Simulation summary

1. zinc telluride (F-43m), substitutional Al on the Zn site paired with substitutional Al on the Zn site, lowest-energy structure taken separately for each charge: r²SCAN (remark: not checked against measurements) lowest principal value of the elastic dipole (positive if it expands the crystal) (charge 0) -0.2 eV, middle principal value of the elastic dipole (positive if it expands the crystal) (charge 0) 2.9 eV, highest principal value of the elastic dipole (positive if it expands the crystal) (charge 0) 5.3 eV
2. cubic yttrium oxide, Ti in an interstitial position, at the global minimum of its migration energy profile: HSE (remark: the supercell may bias an open shell's anisotropy; not checked against measurements) lowest principal value of the elastic dipole (positive if it expands the crystal) (charge +2, Fermi level at the valence band top) 6.8 eV, middle principal value of the elastic dipole (positive if it expands the crystal) (charge +2, Fermi level at the valence band top) 6.8 eV, highest principal value of the elastic dipole (positive if it expands the crystal) (charge +2, Fermi level at the valence band top) 11.9 eV
3. diamond cubic silicon, Au substitutional paired with O in an interstitial position, lowest-energy structure taken separately for each charge: DD-r²SCAN lowest principal value of the elastic dipole (positive if it expands the crystal) (charge +1, Fermi level at the valence band top) -0.8 eV, middle principal value of the elastic dipole (positive if it expands the crystal) (charge +1, Fermi level at the valence band top) 2.9 eV, highest principal value of the elastic dipole (positive if it expands the crystal) (charge +1, Fermi level at the valence band top) 22.5 eV
4. rhombohedral lanthanum aluminate (R-3c), substitutional Mg on the Al site paired with an O vacancy defect, lowest-energy structure taken separately for each charge: DD-r²SCAN (remark: rough, as the host's stress is far from linear; the supercell may bias an open shell's anisotropy; not checked against measurements) lowest principal value of the elastic dipole (positive if it expands the crystal) (charge 0) 2.6 eV, middle principal value of the elastic dipole (positive if it expands the crystal) (charge 0) 7.4 eV, highest principal value of the elastic dipole (positive if it expands the crystal) (charge 0) 7.8 eV
5. 4H-silicon carbide, C on the Si site paired with substitutional vanadium on the Si site, lowest-energy structure taken separately for each charge: r²SCAN (remark: not checked against measurements) lowest principal value of the elastic dipole (positive if it expands the crystal) (charge -1, Fermi level at the valence band top) -7.8 eV, middle principal value of the elastic dipole (positive if it expands the crystal) (charge -1, Fermi level at the valence band top) -6.1 eV, highest principal value of the elastic dipole (positive if it expands the crystal) (charge -1, Fermi level at the valence band top) -3.4 eV
6. HfO2 (Pca21), Al on Hf's site next to Ta on Hf's site, in its lowest form at each charge: DD-r²SCAN (remark: not checked against measurements) lowest principal value of the elastic dipole (positive if it expands the crystal) (charge 0) -15.2 eV, middle principal value of the elastic dipole (positive if it expands the crystal) (charge 0) -12.3 eV, highest principal value of the elastic dipole (positive if it expands the crystal) (charge 0) -1.5 eV
7. ZrSiO4 (I41/amd), Al on Si's site next to interstitial H, in its lowest form at each charge: HSEsol (remark: the pair may not be bound; not checked against measurements) lowest principal value of the elastic dipole (positive if it expands the crystal) (charge -2, Fermi level at the valence band top) 6.7 eV, middle principal value of the elastic dipole (positive if it expands the crystal) (charge -2, Fermi level at the valence band top) 10.3 eV, highest principal value of the elastic dipole (positive if it expands the crystal) (charge -2, Fermi level at the valence band top) 26.6 eV
8. wurtzite BeO (P63mc), Na on Be's site next to a vacancy of Be, in the lowest form on its migration path: HSE (remark: the pair may not be bound; not checked against measurements) lowest principal value of the elastic dipole (positive if it expands the crystal) (charge -3, Fermi level at the valence band top) 14.7 eV, middle principal value of the elastic dipole (positive if it expands the crystal) (charge -3, Fermi level at the valence band top) 34.2 eV, highest principal value of the elastic dipole (positive if it expands the crystal) (charge -3, Fermi level at the valence band top) 34.9 eV
9. hexagonal lanthanum oxide (P-3m1), substitutional Hf on the La site paired with substitutional Zr on the La site, lowest-energy structure taken separately for each charge: DD-r²SCAN (remark: the supercell may bias an open shell's anisotropy; not checked against measurements) lowest principal value of the elastic dipole (positive if it expands the crystal) (charge -1, Fermi level at the valence band top) -17.2 eV, middle principal value of the elastic dipole (positive if it expands the crystal) (charge -1, Fermi level at the valence band top) -6.1 eV, highest principal value of the elastic dipole (positive if it expands the crystal) (charge -1, Fermi level at the valence band top) -3.9 eV
10. diamond (carbon), Mg substitutional paired with a Si substitutional, lowest-energy structure taken separately for each charge: DD-r²SCAN lowest principal value of the elastic dipole (positive if it expands the crystal) (charge +1, Fermi level at the valence band top) 14.6 eV, middle principal value of the elastic dipole (positive if it expands the crystal) (charge +1, Fermi level at the valence band top) 61.3 eV, highest principal value of the elastic dipole (positive if it expands the crystal) (charge +1, Fermi level at the valence band top) 63.4 eV
11. wurtzite AlN (P63mc), vanadium (V, which isn't a vacancy) on Al's site, in its lowest form at each charge: r²SCAN (remark: not checked against measurements) lowest principal value of the elastic dipole (positive if it expands the crystal) (charge 0) 2.7 eV, middle principal value of the elastic dipole (positive if it expands the crystal) (charge 0) 5.8 eV, highest principal value of the elastic dipole (positive if it expands the crystal) (charge 0) 5.8 eV
12. cubic gallium arsenide, N in an interstitial position, lowest-energy structure taken separately for each charge: HSE lowest principal value of the elastic dipole (positive if it expands the crystal) (charge 0) -3.3 eV, middle principal value of the elastic dipole (positive if it expands the crystal) (charge 0) 6.5 eV, highest principal value of the elastic dipole (positive if it expands the crystal) (charge 0) 11.7 eV
13. zinc-blende ZnS, substitutional Ag on the Zn site paired with a S vacancy defect, lowest-energy structure taken separately for each charge: HSE (remark: not checked against measurements) lowest principal value of the elastic dipole (positive if it expands the crystal) (charge +1, Fermi level at the valence band top) 7.2 eV, middle principal value of the elastic dipole (positive if it expands the crystal) (charge +1, Fermi level at the valence band top) 11.7 eV, highest principal value of the elastic dipole (positive if it expands the crystal) (charge +1, Fermi level at the valence band top) 11.7 eV
14. alpha-alumina, substitutional Hf on the Al site paired with an O vacancy defect, lowest-energy structure taken separately for each charge: HSE (remark: not checked against measurements) lowest principal value of the elastic dipole (positive if it expands the crystal) (charge +1, Fermi level at the valence band top) 7.9 eV, middle principal value of the elastic dipole (positive if it expands the crystal) (charge +1, Fermi level at the valence band top) 9.6 eV, highest principal value of the elastic dipole (positive if it expands the crystal) (charge +1, Fermi level at the valence band top) 13.7 eV
15. wurtzite gallium nitride, substitutional S on the N site paired with H in an interstitial position, lowest-energy structure taken separately for each charge: r²SCAN (remark: the pair may not be bound; not checked against measurements) lowest principal value of the elastic dipole (positive if it expands the crystal) (charge +2, Fermi level at the valence band top) 18.4 eV, middle principal value of the elastic dipole (positive if it expands the crystal) (charge +2, Fermi level at the valence band top) 21.7 eV, highest principal value of the elastic dipole (positive if it expands the crystal) (charge +2, Fermi level at the valence band top) 25.3 eV
16. cubic indium oxide, vanadium in an interstitial position, at the global minimum of its migration energy profile: HSE (remark: the supercell may bias an open shell's anisotropy; not checked against measurements) lowest principal value of the elastic dipole (positive if it expands the crystal) (charge +3, Fermi level at the valence band top) 8.8 eV, middle principal value of the elastic dipole (positive if it expands the crystal) (charge +3, Fermi level at the valence band top) 10.8 eV, highest principal value of the elastic dipole (positive if it expands the crystal) (charge +3, Fermi level at the valence band top) 16.5 eV